| Compound | Space group | System | Method | Remark | Result |
|---|---|---|---|---|---|
| α-cristobalite SiO2(101) with 4.9 single silanols per nm² | - | band of the antisymmetric C-H stretch of CH3 bonded to N (the higher in wavenumber of 2 such; 5 modes per cell) at the reacting site after the step Mg-O-H* + Hf(NMe2)4 → Mg-O-Hf(NMe2)3* + HNMe2 (earlier: MgCp2 binds at O-H and loses Cp as CpH, then H2O replaces the grafted group's Cp with OH, releasing CpH), 1.6 nm² cell | rev-vdW-DF2 | not checked against measurements; the product may have lower forms | out-of-plane IR intensity per cell 22 km/mol |
| hydroxylated m-ZrO2(-111) slab with 4.5 bridge-bonded OH per nm² of surface | - | C atom (bonded to 3 H and O) of intact adsorbed Hf(MeCp)2Me(OMe), adsorbate coverage of 0.75 per nm² | PBEsol ΔSCF on r2SCAN+rVV10 geometries | not checked against measurements | core-level C 1s binding-energy shift (relative to C bonded to 3 H and O in gaseous Hf(MeCp)2Me(OMe)) -1.06 eV |
| hexagonal La2O3 | - | Zn incorporated on the La sublattice, charge 0, spin 1/2, about Cs symmetry, nucleus: O with 1 Zn at 2.01 Å and 3 La at 2.43 to 2.53 Å, 3.11 Å from the atom with the most spin, mean of 2 alike | r2SCAN on HSE06 geometries | a lower, rearranged state exists; in a test radical the isotropic part was over 25% off the all-electron value | ¹⁷O Fermi contact term -5.75 MHz; ¹⁷O anisotropic hfi parameter (A∥ − a)/2 -7.39 MHz |
| atomic H adsorbed on Al-terminated RuAl(100) precovered with 14.9 Al per nm² | - | 1.07 nm² cell | rev-vdW-DF2 | this method missed its lab check on clean surfaces; the layer is metastable | ΔE_f (vs. H2(g)) -0.16 eV; adsorption energy relative to that on the clean surface (positive = destabilized) 0.04 eV |
| In-Zn-O in the amorphous phase (In:Zn at. ratio 5:1) | - | In atom (bonded to 6 O; 3.75 Å from the defect) at an O vacancy holding one H (charge -1; as H on metal; the missing O was bonded to 3 In; nearest metals In at 1.7 Å, In at 1.9 Å, In at 2.3 Å, Zn at 3.0 Å and In at 3.8 Å) | DFT-r2SCAN | not checked against measurements; a learned potential made the glass; it may ionize in a larger cell; metals trap two of the electrons, and in HSE06 such forms are almost never as stable as charge +1; without the cell's charged background, about 0.2 eV higher per unit of positive charge; with the core hole its sign may differ | In 1s binding energy shift without final-state effects, relative to the In average in the defect-free film 0.25 eV; initial-state ΔBE(In 1s) vs. the same atom without the defect 0.00 eV |
| cubic Y2O3 | Ia-3 | N on O's site next to interstitial H, charge +1, spin 1/2, about C1 symmetry, nucleus: N with 1 H at 1.04 Å and 4 Y at 2.40 to 2.60 Å, part of the defect and with the most spin | r2SCAN on HSE06 geometries | this charge is never the stable one; in a test radical the isotropic part was over 25% off the all-electron value | isotropic ¹⁴N hfcc 40.7 MHz; ¹⁴N dipolar HFCC A_dip (A∥ = A_iso + 2A_dip) 35.3 MHz |
| clean amorphous HfO2 after replacing O with 2 F at 10.0 nm⁻² | - | recoil ejection of HfF from the surface, outward-normal kick to the whole HfF group incl. shared ligands, 5 Hf-O, 2 Hf-F and 1 F-Hf bonds to the surface, Hf 3.97 Å below the highest atom, 1.19 nm² cell, 0 K, one trajectory, 21.07 eV recoil | r2SCAN molecular dynamics | may be off, as the trajectory didn't conserve energy well; a learned potential made the glass | angle between the HfF2O velocity and the surface normal at the moment of escape 46 deg; in-plane COM kinetic energy of the outgoing HfF2O as it escapes the surface 0.95 eV; kinetic energy of the HfF2O group about its centre of mass as it comes free 1.04 eV; E_k(slab) when the HfF2O gets clear of the surface 4.22 eV; maximum atomic displacement in the slab as the HfF2O clears the surface 2.35 Å |
| amorphous In-Ga-Zn oxide (In:Ga:Zn = 2:3:1) | - | O atom (bonded to 3 In and 1 Zn; to 2 In and 1 Zn without the defect; 3.98 Å from the defect) at interstitial H (charge +1; as a hydroxyl; nearest metals Ga at 2.4 Å, In at 2.5 Å, Ga at 2.5 Å, Ga at 2.8 Å and Ga at 3.0 Å) | LAK on r2SCAN geometries | such values missed their lab check; a learned potential made the glass; includes a lasting rearrangement of the glass | oxygen-17 quadrupolar coupling C_Q -1.98 MHz |
| Co thermal ALD on Co(0001) with Co2(CO)8 as the precursor and O2 as the co-reactant | - | doses: 10 Pa for 2 s then 100 Pa for 10 s, with 5 s purges | a mean-field microkinetic model on RPBE//rev-vdW-DF2 (worse than guessing on published processes) | this model missed its lab check; the growth of metal is probably false, as such processes give oxides; the model has no sink for the precursor's carbon, so any that stays limits growth; unlimited, CVD-like growth from an endless supply of gas | net growth per cycle (GPC) of Co at 100 °C 2300 atoms/nm²; net growth per cycle (GPC) of Co at 200 °C 110000 atoms/nm²; net growth per cycle (GPC) of Co at 300 °C 170000 atoms/nm²; net growth per cycle (GPC) of Co at 400 °C 140000 atoms/nm² |
| β-Ga2O3 | C2/m | Pd incorporated on the Ga sublattice, charge 0, spin 1/2, on the Ga site with 6 O at a mean 2.00 Å, about C1 symmetry, nucleus: O with 3 Ga at 1.88 to 2.13 Å and 1 Pd at 2.00 Å, 2.0 Å from the atom with the most spin | PBEsol on HSE06 geometries | the sign means little, as η is near 1 | ¹⁷O quadrupole coupling constant -3.02 MHz |
| 3C-SiC(001) (2×1), H-covered apart from the site | - | reaction SiCl2(g) → SiCl2* (addition to dangling bonds; the Si atom bridges the two sites) at the two atoms of one dimer (bare Si and bare Si), surface cell area 1.52 nm² | rev-vdW-DF2//r2SCAN+rVV10 | not checked against measurements | product energy referenced to the separated reactants -2.36 eV |
| polar orthorhombic (Pca21) ZrO2 with Y on 3.12% of the cation sites and H on 1.56% of the anion sites | - | stress-free boundary conditions, one quasirandom Zr31YO63H simulation cell, whole-cell polarization switching that swaps polar and spacer layers | r2SCAN+rVV10 | - | mean anion displacement between the two polarization states, relative to the cations 0.566 Å; effective charge per anion over the polarisation reversal path -1.95 e |